According to DFT-PBEsol, HfNb8C8 (P-31m, #162) has a total magnetic moment per atom of 0.00 μB per atom.

According to HSE06+D3, cotunnite-type PbBr2 has a total magnetic moment per atom of 0.00 μB per atom.

At the DFT-PBEsol level, YThB4C2 (Pmm2, #25) shows a total magnetic moment per atom of 0.00 μB per atom.

At the r2SCAN+rVV10 level, Pb2(CN2)S (C2/m, #12) shows a total magnetic moment per atom of 0.00 μB per atom.

At the DFT-r2SCAN level, LiMgIn5 (P4/mmm) shows a total magnetic moment per atom of 0.00 μB per atom.

At the DFT-r2SCAN level, HfTaSb (I4/mmm, #139) shows a total magnetic moment per atom of 0.00 μB per atom.

According to HSE06+D3, CaBe2As2 (P-3m1, #164) has a total magnetic moment per atom of 0.00 μB per atom.

According to rev-vdW-DF2, TlSnBrF2 (Amm2, #38) has a total magnetic moment per atom of 0.00 μB per atom.